Calculated properties

DFT-PBE run on Be2Li in Fd-3m, neutral Li vacancy, 48-atom cell, Be-rich finished: ΔE_f = 2.24 eV
DFT-r2SCAN run on LiCoAs in No. 129, neutral vacant lithium site, 24-site supercell, all Δμ = 0 relative to the elemental phases finished: ΔE_f = 1.29 eV
DFT (LDA) run on In4PAs3 in No. 121, neutral vacant arsenic site (site 2 of 2), 32-site supercell, all Δμ = 0 relative to the elemental phases (remark: doubtful: it includes the strain energy of another functional's geometry) finished: ΔE_f = 2.78 eV
DFT-PBEsol run on Mg3Zn5S4Se4 in Pm, neutral Zn vacancy (site 4 of 5), 32-atom cell, from the pure elements finished: ΔE_f = 3.88 eV
SevenNet-l3i5 (machine-learned potential) run on GaAl2As2Sb in No. 156, neutral aluminum antisite on the antimony site, 24-site supercell, all Δμ = 0 relative to the elemental phases finished: ΔE_f = 1.64 eV
DFT-PBE run on BaSr2Ti3O9 in P-3m1, neutral O vacancy (site 1 of 2), 30-atom cell, from the pure elements (remark: doubtful: it includes the strain energy of another functional's geometry) finished: ΔE_f = 5.21 eV
DFT-r2SCAN run on TaW5Mo2 in No. 6, neutral vacant tungsten site (next to 2 Mo, 2 Ta and 4 W), 32-site supercell, all Δμ = 0 relative to the elemental phases finished: ΔE_f = 4.14 eV
DFT (LDA) run on GaAlP2 in No. 160, neutral gallium antisite on the aluminum site, 28-site supercell, all Δμ = 0 relative to the elemental phases (remark: doubtful: it includes the strain energy of another functional's geometry) finished: ΔE_f = 0.45 eV
DFT-PBEsol run on PtCu3Al6 in No. 156, neutral vacant copper site (site 2 of 3), 30-site supercell, all Δμ = 0 relative to the elemental phases finished: ΔE_f = 0.52 eV
DFT-r2SCAN run on Ti4C3N in No. 166, neutral vacant carbon site (site 1 of 2), 32-site supercell, all Δμ = 0 relative to the elemental phases (remark: doubtful: it includes the strain energy of another functional's geometry) finished: ΔE_f = 1.35 eV
DFT-PBEsol run on MgCdI4, neutral vacant iodine site (next to 1 Cd and 2 Mg) in a sheet, 36-site supercell, all Δμ = 0 relative to the elemental phases finished: ΔE_f = 2.84 eV
PET-OMat-S (machine-learned potential) run on RuCoNi2Ge4 in No. 6, neutral vacant cobalt site (site 1 of 2), 32-site supercell, all Δμ = 0 relative to the elemental phases finished: ΔE_f = 0.78 eV